isolated neutral Ne–Ti diatomic system, lowest state found, referenced to the free atoms
functional: scalar-relativistic Hartree-Fock
remark: not checked against measurements
pair potential V(r) at r = 0.125 Å: 10911.6 eV
pair potential V(r) at r = 0.15 Å: 7955.4 eV
pair potential V(r) at r = 0.2 Å: 4577.8 eV
pair potential V(r) at r = 0.25 Å: 2855.5 eV
pair potential V(r) at r = 0.3 Å: 1910.7 eV
pair potential V(r) at r = 0.35 Å: 1354.6 eV

isolated neutral C–Cr diatomic system, lowest state found, referenced to the free atoms
functional: scalar-relativistic Hartree-Fock
remark: not checked against measurements
pair potential V(r) at r = 0.35 Å: 876.7 eV
pair potential V(r) at r = 0.4 Å: 632.1 eV
pair potential V(r) at r = 0.45 Å: 467.5 eV
pair potential V(r) at r = 0.5 Å: 348.1 eV
pair potential V(r) at r = 0.6 Å: 191.1 eV
pair potential V(r) at r = 0.7 Å: 105.0 eV

isolated neutral N–Rb diatomic system, lowest state found, referenced to the free atoms
functional: scalar-relativistic PBE0
remark: not checked against measurements
pair potential V(r) at r = 1 Å: 42.78 eV
pair potential V(r) at r = 1.1 Å: 25.43 eV
pair potential V(r) at r = 1.2 Å: 15.29 eV
pair potential V(r) at r = 1.3 Å: 9.372 eV
pair potential V(r) at r = 1.4 Å: 5.890 eV
pair potential V(r) at r = 1.5 Å: 3.812 eV

isolated neutral C–Al diatomic system, lowest state found, referenced to the free atoms
functional: scalar-relativistic LDA
remark: not checked against measurements
pair potential V(r) at r = 0.7 Å: 79.13 eV
pair potential V(r) at r = 0.8 Å: 50.74 eV
pair potential V(r) at r = 0.9 Å: 33.48 eV
pair potential V(r) at r = 1 Å: 21.82 eV
pair potential V(r) at r = 1.1 Å: 13.52 eV
pair potential V(r) at r = 1.2 Å: 7.705 eV

isolated neutral Co–In diatomic system, lowest state found, referenced to the free atoms
functional: scalar-relativistic LDA
remark: not checked against measurements
pair potential V(r) at r = 1.3 Å: 36.47 eV
pair potential V(r) at r = 1.4 Å: 22.29 eV
pair potential V(r) at r = 1.5 Å: 13.36 eV
pair potential V(r) at r = 1.6 Å: 7.667 eV
pair potential V(r) at r = 1.8 Å: 1.124 eV
pair potential V(r) at r = 2 Å: -1.418 eV

isolated neutral Co–Tc diatomic system, lowest state found, referenced to the free atoms
functional: scalar-relativistic Hartree-Fock
remark: not checked against measurements
pair potential V(r) at r = 0.25 Å: 11738.0 eV
pair potential V(r) at r = 0.3 Å: 7534.9 eV
pair potential V(r) at r = 0.35 Å: 5054.3 eV
pair potential V(r) at r = 0.4 Å: 3517.1 eV
pair potential V(r) at r = 0.45 Å: 2505.2 eV
pair potential V(r) at r = 0.5 Å: 1834.5 eV

isolated neutral Y–Mo diatomic system, lowest state found, referenced to the free atoms
functional: scalar-relativistic MP2
remark: not checked against measurements
pair potential V(r) at r = 0.3 Å: 9996.0 eV
pair potential V(r) at r = 0.45 Å: 3394.8 eV
pair potential V(r) at r = 0.5 Å: 2424.4 eV
pair potential V(r) at r = 0.6 Å: 1342.1 eV
pair potential V(r) at r = 0.7 Å: 806.0 eV
pair potential V(r) at r = 0.8 Å: 500.0 eV

isolated neutral Ru–Pb diatomic system, lowest state found, referenced to the free atoms
functional: scalar-relativistic MP2
remark: not checked against measurements; lacks spin-orbit coupling, which matters here
pair potential V(r) at r = 1.1 Å: 194.1 eV
pair potential V(r) at r = 1.2 Å: 126.4 eV
pair potential V(r) at r = 1.3 Å: 81.82 eV
pair potential V(r) at r = 1.4 Å: 52.03 eV
pair potential V(r) at r = 1.6 Å: 20.77 eV
pair potential V(r) at r = 2.4 Å: -1.553 eV

isolated neutral As–Te diatomic system, lowest state found, referenced to the free atoms
functional: scalar-relativistic CCSD(T)
remark: not checked against measurements
pair potential V(r) at r = 0.8 Å: 513.3 eV
pair potential V(r) at r = 0.9 Å: 313.7 eV
pair potential V(r) at r = 1 Å: 196.3 eV
pair potential V(r) at r = 1.1 Å: 126.3 eV
pair potential V(r) at r = 1.2 Å: 83.02 eV
pair potential V(r) at r = 1.3 Å: 54.93 eV

isolated neutral O–Mg diatomic system, lowest state found, referenced to the free atoms
functional: scalar-relativistic CCSD(T)
remark: not checked against measurements
pair potential V(r) at r = 0.35 Å: 705.8 eV
pair potential V(r) at r = 0.4 Å: 496.0 eV
pair potential V(r) at r = 0.45 Å: 355.0 eV
pair potential V(r) at r = 0.5 Å: 258.9 eV
pair potential V(r) at r = 0.6 Å: 145.8 eV
pair potential V(r) at r = 0.7 Å: 88.65 eV

an isolated pair of neutral Ar and Cr atoms, lowest electronic state found, relative to the separate atoms
functional: scalar-relativistic r²SCAN
remark: not checked against measurements
pair potential V(r) at r = 3 Å: 0.062 eV

isolated neutral Cl–Nb diatomic system, lowest state found, referenced to the free atoms
functional: scalar-relativistic PBE0
remark: not checked against measurements
pair potential V(r) at r = 0.6 Å: 742.0 eV
pair potential V(r) at r = 0.7 Å: 459.6 eV
pair potential V(r) at r = 0.8 Å: 292.5 eV
pair potential V(r) at r = 0.9 Å: 186.2 eV
pair potential V(r) at r = 1 Å: 118.1 eV
pair potential V(r) at r = 1.1 Å: 76.37 eV